Q: What does LDA give for La₄H₁₁F (space group Cm)?
A: The theoretical E_gap is 0.34 eV.

Task: estimate the r²SCAN result for a boron atom occupying a silicon lattice site (site 1 of 7) in SnSi₁₃ (space group Imm2) (1 in 26).
Answer: energy of substitution 0.95 eV